tetragonal LiPa₂TaO₈ [P4̄2m] by r²SCAN => calculated density 8.89 g/cm³, cohesive energy (E_coh) 7.17 eV atom⁻¹
monoclinic Ba₄Sr₄Y₄Al₃SiO₁₇N₂F [Cm], site: Y2 by r2SCAN+U, at the ground state's structure => predicted Ce³⁺ 5d level position below the host CBM 0.78 eV
orthorhombic copper strontium tin selenide (010) [Ama2] by r²SCAN => surface energy per unit area 0.47 J/m^2
GaAsO3 [P6322] by r2SCAN+rVV10 => formation energy -1.70 eV atom⁻¹
triclinic ordered LiSr₀.₅Ca₀.₅GaN₂ [P1̄] by r2SCAN+U ΔSCF, scaled to measurement => estimated position of the lowest-energy 4f–5d absorption of trivalent cerium 2.06 eV
tetragonal Cu₂NiAlS₄ [P4̄2m], neutral missing copper atom, Cu-rich by r²SCAN => formation energy E_f 1.50 eV
trigonal Al₂TeO₆ (101̄2) [P3̄1m] by r²SCAN => surface energy per unit area 1.78 J/m^2
cubic Ba₄PdSe₃ [Pm3̄m] by r2SCAN+rVV10 => formation energy -1.88 eV atom⁻¹
orthorhombic Pr₁₂AlGe₈Si₃ [Amm2] by r²SCAN => formation energy -0.87 eV atom⁻¹
hexagonal Ti₂WC₂N [P6₃/mmc] by r²SCAN => calculated density 8.86 g/cm³, signed distance to the hull of all other phases (positive above) 41 meV/atom, cohesive energy (E_coh) 7.25 eV atom⁻¹, density of states at the Fermi level 0.50 per eV per atom
monoclinic ordered SnSe₀.₇₅S₀.₂₅ [Pm] by r2SCAN+rVV10 => magnetization M 0.00 μ_B/atom
orthorhombic Mg₈Ni₁₅PdO₂₄ [Cmm2] by r2SCAN+U => elastic shear modulus 113 GPa, Young's modulus 283 GPa